Q: What does DFT (r2SCAN) give for Br on O's site in monoclinic HfO2 (P21/c) (on the O site with 3 Hf neighbours at a mean 2.08 Å, net spin 0 μB at charge +3 and 1 μB at charge +2) (remark: it has rearranged away from the named sites; one charge is never the lowest (negative U); from an extrapolated curve; such values missed their lab check)?
A: The relaxation energy (charge +3, from the geometry of charge +2) is 1.37 eV and the Huang Rhys factor (charge +3, from the geometry of charge +2) is 52.

Task: estimate the HISS result for substitutional As on the N site in β-silicon nitride (on the N site with 3 Si neighbours at a mean 1.74 Å, net spin 0 μB at charge 0 and 1 μB at charge -1) (remark: one charge is never the lowest (negative U); from an extrapolated curve; such values missed their lab check).
Answer: relaxation energy (charge -1, from the geometry of charge 0) 1.79 eV and Huang Rhys factor (charge -1, from the geometry of charge 0) 35

Q: What does DFT (r2SCAN) give for C on O's site in α-quartz SiO2 (P3221) (net spin 1 μB at charge +1 and 2 μB at charge 0, in a metastable form at charge +1) (remark: one charge is never the lowest (negative U); from an extrapolated curve; such values missed their lab check)?
A: The relaxation energy (charge +1, from the geometry of charge 0) is 0.90 eV and the Huang Rhys factor (charge +1, from the geometry of charge 0) is 20.

Task: estimate the DFT (r2SCAN) result for an Au–C defect pair (Au(Si)–C(Si)) in diamond cubic silicon (No. 227) (net spin 0 μB at charge +1 and 1 μB at charge 0) (remark: such values missed their lab check).
Answer: relaxation energy (charge +1, from the geometry of charge 0) 0.06 eV, Huang Rhys factor (charge +1, from the geometry of charge 0) 3.2, effective phonon energy (charge +1, along the +1/0 configuration coordinate) 20 meV, relaxation energy (charge 0, from the geometry of charge +1) 0.05 eV, Huang Rhys factor (charge 0, from the geometry of charge +1) 2.6 and effective phonon energy (charge 0, along the +1/0 configuration coordinate) 20 meV

Task: estimate the DFT (r2SCAN) result for a Ga-on-N antisite defect in wurtzite gallium nitride (No. 186) (net spin 2 μB at charge 0 and 1 μB at charge -1) (remark: such values missed their lab check).
Answer: relaxation energy (charge 0, from the geometry of charge -1) 0.49 eV, Huang Rhys factor (charge 0, from the geometry of charge -1) 13, effective phonon energy (charge 0, along the 0/-1 configuration coordinate) 31 meV, relaxation energy (charge -1, from the geometry of charge 0) 0.48 eV, Huang Rhys factor (charge -1, from the geometry of charge 0) 12 and effective phonon energy (charge -1, along the 0/-1 configuration coordinate) 31 meV

Task: estimate the DFT (r2SCAN) result for Hf on Al's site in alpha-Al2O3 (R-3c) (net spin 1 μB at charge 0 and 0 μB at charge -1) (remark: such values missed their lab check).
Answer: relaxation energy (charge 0, from the geometry of charge -1) 2.40 eV

Task: estimate the HISS result for a Mo interstitial in 4H-silicon carbide (No. 186) (net spin 2 μB at charge +2 and 1 μB at charge +1) (remark: the spin is unsure; such values missed their lab check).
Answer: relaxation energy (charge +2, from the geometry of charge +1) 0.33 eV, Huang Rhys factor (charge +2, from the geometry of charge +1) 4.2, effective phonon energy (charge +2, along the +2/+1 configuration coordinate) 70 meV, relaxation energy (charge +1, from the geometry of charge +2) 0.34 eV, Huang Rhys factor (charge +1, from the geometry of charge +2) 4.3 and effective phonon energy (charge +1, along the +2/+1 configuration coordinate) 71 meV